Computed values

Q: What does SevenNet-0 (machine-learned potential) give for In₃Al₂P₂Sb₃ [R3m, rhombohedral] ((0001) in-plane biaxial strain of -1.5%)?
A: The strain energy is 3.316 meV/atom and the direction-averaged in-plane stress σ_ip (positive for tension) is -1.212 GPa.

Q: What does AM05 give for TaZrCN [P6₃mc, hexagonal] (with the lattice vectors of TaNbCN)?
A: The density of states N(E) averaged over approximately E_F ± 0.2 eV is 0.243 states/eV per atom.